| formula | space group | method | result |
|---|---|---|---|
| BiPb₂NaSe₄ | P2/m | r²SCAN+rVV10 | Bi quadrupolar coupling constant C_Q (absolute value) 163 MHz; position of the highest-frequency peak in the bismuth NQR spectrum 27.1 MHz |
| InGeTaS₅ | P1̄ | r2SCAN | m_e* 0.48 m₀ |
| SnGaY | P3m1 | HSE06 | computed band gap including spin-orbit coupling 0.00 eV |
| Re₂PuSiC | Cmcm | r2SCAN | electric field gradient V_zz at C -3.42 ×10²¹ V/m²; electric field gradient asymmetry η at the carbon nucleus 0.39 |
| ZnFeSc₄ | C2/c | r2SCAN | E_f -0.09 eV/atom |
| Cu₃LiK₄F₁₂ | Im3̄m | r2SCAN | E_f -2.52 eV/atom |
| Sn₂Y₂Ca | P4/mbm | r2SCAN | volume per atom 29.0 Å³ per atom |
| La₂PI₂ | P3̄m1 | r²SCAN+rVV10 | imaginary part of the interband dielectric function at 0.5 eV 0.05; imaginary part of the interband dielectric function at 0.75 eV 0.87; imaginary part of the interband dielectric function at 1 eV 1.1; imaginary part of the interband dielectric function at 1.25 eV 0.69; imaginary part of the interband dielectric function at 1.5 eV 1.2; imaginary part of the interband dielectric function at 2 eV 2.5 |
| Mg₁₄CuCaO₁₆ | Pmmm | r2SCAN | 11 component of the elastic stiffness tensor in Voigt notation 284 GPa; 12 component of the elastic stiffness tensor in Voigt notation 95.8 GPa; 13 component of the elastic stiffness tensor in Voigt notation 102 GPa; 22 component of the elastic stiffness tensor in Voigt notation 321 GPa; 23 component of the elastic stiffness tensor in Voigt notation 94.3 GPa; 33 component of the elastic stiffness tensor in Voigt notation 267 GPa |
| K₂RbCsSb₂O₅ | Cm | r2SCAN | E_f -1.64 eV/atom |
| C6H4AgN3O3 | P-1 | r²SCAN+rVV10 | 44 component of the elastic stiffness tensor in Voigt notation 32.5 GPa; 55 component of the elastic stiffness tensor in Voigt notation 19.5 GPa; 66 component of the elastic stiffness tensor in Voigt notation 18.5 GPa; 14 component of the elastic stiffness tensor in Voigt notation -4.2 GPa; 15 component of the elastic stiffness tensor in Voigt notation 16.0 GPa; 16 component of the elastic stiffness tensor in Voigt notation -7.4 GPa |
| InTc3O12 | R3c | r2SCAN | energy above hull (E_hull) 0.0 meV/atom; cohesion energy 4.96 eV/atom; calculated density 3.15 g/cm³ |
| HfAl2Si | Cmcm | r2SCAN | N(E_F) including spin-orbit coupling 0.29 per eV per atom; E_coh (SOC) 4.81 eV/atom |
| NiV2S4 | C2/m | r2SCAN | Pugh ratio (K/G) 1.48; P-wave velocity V_P 6.02 km/s; speed of sound (transverse waves) 3.59 km/s; Debye sound velocity v_D 3.97 km/s; Debye characteristic temperature 469 K; minimum phonon thermal conductivity 1.2 W m⁻¹ K⁻¹ |
| Al₂Ag₄La | I4/mmm | r2SCAN | wavelength at the reflectance minimum 720 nm; dip reflectivity R_dip 54 % |
| InAu₄Zr | Cmmm | r2SCAN | plasma energy 4.04 eV; Fermi-surface rms average of v_F 8.12 ×10⁵ m/s; ρ·λ 26.4 ×10⁻¹⁶ Ω m²; lowest plasma frequency ω_p 3.43 eV; ω_p,max 4.42 eV; resistivity–mean free path product along the best axis 23.9 ×10⁻¹⁶ Ω m² |
| BiLi₆NaO₆ | R3̄m | r2SCAN | E_f -1.80 eV/atom |
| HfCaO₃ | Imma | r2SCAN | average atomic basin volume of calcium from Bader analysis 12.2 Å³; average atomic basin volume of hafnium from Bader analysis 9.8 Å³; average atomic basin volume of oxygen from Bader analysis 14.1 Å³ |
| PaIn₂Hg₂I₆ | C2/m | r²SCAN+rVV10 | volume per atom 42.5 Å³ per atom |
| ZnAuSr₂ | Amm2 | r2SCAN | E_f -0.52 eV/atom |
| C7H7NO5U | P-1 | r²SCAN+rVV10 shifted to the HSE06 gap | long-wavelength limit of the optical refractive index n_∞ 1.78; ε_inf 3.17; refractive index n (λ = 589 nm) 1.82; birefringence in the long-wavelength limit 0.217; 589 nm birefringence 0.235; ν_d 29 |
| InAuPdBa | R3m | r2SCAN | Ba 5p electron count per atom (filled states) 6.0; mean energy of the filled barium 5p states measured from the Fermi level -14.00 eV; Pd 4d electron count per atom (filled states) 9.5; mean energy of the filled palladium 4d states measured from the Fermi level -2.79 eV; Au 5d electron count per atom (filled states) 9.7; mean energy of the filled gold 5d states measured from the Fermi level -4.82 eV |
| AgMgSrBa | F4̄3m | r2SCAN | plasma energy 3.99 eV; Fermi-surface rms average of v_F 4.82 ×10⁵ m/s; ρ·λ 15.8 ×10⁻¹⁶ Ω m² |
| TaRb₂CsPo₄ | I4̄2m | r²SCAN+rVV10 shifted to the HSE06 gap | computed excess of the optical onset over the energy gap 0.05 eV; photon energy hν at the 10 per micron onset of direct absorption 2.24 eV; direct contribution to the absorption coefficient at 589 nm 7.7 per μm; photovoltaic efficiency limit of a 0.5 μm film from direct optical transitions 27.1 % |